DFT results

formula	symmetry	case	functional	remark	result
MgNbCo2	-	(110) film, about 11 Å thick, with Ag for the outermost Mg	DFT-PBEsol	-	mean density of states in a window of roughly ±0.2 eV centred on E$_{F}$ 0.838 states/eV per atom
Sc3O	R-3c	(10-10) surface, 4.8 Å film	DFT-r2SCAN	-	mean density of states in a window of roughly ±0.2 eV centred on E$_{F}$ 1.102 states/eV per atom
(100)-oriented CrRu$_{2}$ surface	C2/m	9.3-Å-thick slab	DFT-r2SCAN	-	mean density of states in a window of roughly ±0.2 eV centred on E$_{F}$ 1.089 states/eV per atom
Y$_{2}$Rh$_{2}$Zn	C2/c	-	DFT-PBEsol	-	mean density of states in a window of roughly ±0.2 eV centred on E$_{F}$ 0.529 states/eV per atom; polycrystalline shear modulus in the Voigt-Reuss-Hill approximation 34.20 GPa; modulus of elasticity (Hill average) 92.65 GPa; polycrystalline Poisson's ratio ν (Hill average) 0.355; polycrystalline longitudinal elastic wave velocity v$_{l}$ 4.437 km/s; v$_{t}$ (polycrystal) 2.106 km/s
(101)-oriented L10 VPt surface	-	6.6-Å-thick slab	r2SCAN+D3(BJ)-ATM	-	mean density of states in a window of roughly ±0.2 eV centred on E$_{F}$ 1.040 states/eV per atom
Ag$_{5}$Cu	-	(010)-oriented film, ~8 Å thick ({11-20} of the parent hexagonal lattice), outermost Ag replaced by Cd	DFT-r2SCAN	-	mean density of states in a window of roughly ±0.2 eV centred on E$_{F}$ 0.311 states/eV per atom
(100)-oriented Nb$_{2}$Al$_{3}$ surface	C2/m	3.5-Å-thick slab	DFT-PBEsol	-	mean density of states in a window of roughly ±0.2 eV centred on E$_{F}$ 0.674 states/eV per atom
Zr2Ta3Ge4	P21/c	(010) surface, 3.5 Å film	DFT-PBEsol	-	mean density of states in a window of roughly ±0.2 eV centred on E$_{F}$ 0.917 states/eV per atom
(110)-oriented ZrW$_{2}$MoN$_{2}$ surface	P4mm	6.4-Å-thick slab	r2SCAN+rVV10	-	mean density of states in a window of roughly ±0.2 eV centred on E$_{F}$ 0.654 states/eV per atom
Co$_{2}$Ni	-	(001)-oriented film, ~10 Å thick ({100} of the parent cubic lattice), outermost Co replaced by Fe	HSEsol	-	mean density of states in a window of roughly ±0.2 eV centred on E$_{F}$ 0.326 states/eV per atom; largest local magnetic moment (spin contribution) 3.397 μ_B
Y$_{3}$PtIn$_{3}$Sn$_{2}$	-	(10-10)-oriented film, film thickness ~13 Å, plane indexed on the ordered lattice, Pb replacing the outermost Sn atoms	HSE12s+SOC	-	mean density of states in a window of roughly ±0.2 eV centred on E$_{F}$ 0.271 states/eV per atom
Sr$_{2}$AuCu	P2$_{1}$/m	-	SOGGA	-	mean density of states in a window of roughly ±0.2 eV centred on E$_{F}$ 0.546 states/eV per atom
Hf$_{3}$VTe$_{8}$	R-3m	atomically thin sheet, 2 layers thick	DFT (LDA)	-	mean density of states in a window of roughly ±0.2 eV centred on E$_{F}$ 0.489 states/eV per atom; spin polarization near the Fermi level 57.96 %
Rh5NiAl4	P4/mmm	(110) surface, 6.3 Å film	DFT-PBEsol	-	mean density of states in a window of roughly ±0.2 eV centred on E$_{F}$ 0.748 states/eV per atom; spin polarization near the Fermi level -21.89 %; largest local magnetic moment (spin contribution) 0.931 μ_B
(110)-oriented ZrAu$_{2}$Al surface	Fm-3m	4.6-Å-thick slab	DFT-PBEsol	-	mean density of states in a window of roughly ±0.2 eV centred on E$_{F}$ 0.792 states/eV per atom
TaMn	-	(110)-oriented film, approx. thickness 13 Å, Ru instead of the outermost Mn	HSE12	-	mean density of states in a window of roughly ±0.2 eV centred on E$_{F}$ 0.294 states/eV per atom
(110)-oriented TiVRuSn surface	F-43m	4.4-Å-thick slab	r2SCAN+D3(BJ)	-	mean density of states in a window of roughly ±0.2 eV centred on E$_{F}$ 0.595 states/eV per atom; spin polarization near the Fermi level 59.87 %; largest local magnetic moment (spin contribution) 2.381 μ_B
(100)-oriented MgPd$_{2}$ surface	Pnma	10.9-Å-thick slab	DFT-HSE06	-	mean density of states in a window of roughly ±0.2 eV centred on E$_{F}$ 0.221 states/eV per atom
CoPtZn2	Fm-3m	(110) surface, 4.2 Å film	HSE03	-	mean density of states in a window of roughly ±0.2 eV centred on E$_{F}$ 0.316 states/eV per atom; spin polarization near the Fermi level 3.31 %; largest local magnetic moment (spin contribution) 1.998 μ_B
Mg6Pd2Cu	P-3m1	(11-20) surface, 6.9 Å film	optB88-vdW	-	mean density of states in a window of roughly ±0.2 eV centred on E$_{F}$ 0.491 states/eV per atom
Nb$_{3}$Se$_{2}$	I4/mmm	-	DFT (LDA)	-	mean density of states in a window of roughly ±0.2 eV centred on E$_{F}$ 0.417 states/eV per atom; polycrystalline shear modulus in the Voigt-Reuss-Hill approximation 48.13 GPa; modulus of elasticity (Hill average) 120.1 GPa; C$_{11}$ 300.5 GPa; C$_{12}$ 100.6 GPa; C$_{13}$ 20.52 GPa
(010)-oriented PdNiSn$_{4}$ surface	P2$_{1}$/c	10.4-Å-thick slab	DFT-r2SCAN	-	mean density of states in a window of roughly ±0.2 eV centred on E$_{F}$ 0.361 states/eV per atom
Mg3Hf3Zr	P63/m	(0001) surface, 12.3 Å film	DFT-PBEsol	-	mean density of states in a window of roughly ±0.2 eV centred on E$_{F}$ 0.956 states/eV per atom
(11-20)-oriented GaAl$_{5}$ surface	P-6m2	5.7-Å-thick slab	DFT-HSE06	-	mean density of states in a window of roughly ±0.2 eV centred on E$_{F}$ 0.314 states/eV per atom
(110)-oriented Zr$_{4}$Al surface	I4/m	19.8-Å-thick slab	DFT-HSE06	-	mean density of states in a window of roughly ±0.2 eV centred on E$_{F}$ 1.006 states/eV per atom
CsCl-type GdAl	-	-	rMS-RPBEl	-	mean density of states in a window of roughly ±0.2 eV centred on E$_{F}$ 0.364 states/eV per atom; avg. Fermi velocity v$_{F}$ 4.947 10⁵ m/s; spin polarization near the Fermi level -2.58 %; largest local magnetic moment (spin contribution) 6.909 μ_B
(10-10)-oriented Nb$_{2}$W$_{4}$Mo$_{3}$ surface	P-3m1	7.8-Å-thick slab	DFT (LDA)	-	mean density of states in a window of roughly ±0.2 eV centred on E$_{F}$ 0.840 states/eV per atom
Ag$_{3}$Te	I4/mmm	-	DFT-r2SCAN	-	mean density of states in a window of roughly ±0.2 eV centred on E$_{F}$ 0.142 states/eV per atom
PbTe3	P4/nmm	(100) surface, 8.9 Å film	DFT-HSE06	doubtful	mean density of states in a window of roughly ±0.2 eV centred on E$_{F}$ 0.305 states/eV per atom
WMnFeAl	F-43m	-	DFT (LDA)	-	mean density of states in a window of roughly ±0.2 eV centred on E$_{F}$ 0.263 states/eV per atom; avg. Fermi velocity v$_{F}$ 2.168 10⁵ m/s
Ti2SiAsTe2	P-4m2	sheet, 2 layers	HSE06+D3(BJ)	-	mean density of states in a window of roughly ±0.2 eV centred on E$_{F}$ 0.268 states/eV per atom
(100)-oriented CoPt$_{4}$Ni$_{4}$ surface	I4/mmm	11.9-Å-thick slab	DFT-PBEsol	-	mean density of states in a window of roughly ±0.2 eV centred on E$_{F}$ 1.536 states/eV per atom; spin polarization near the Fermi level -62.60 %; largest local magnetic moment (spin contribution) 2.025 μ_B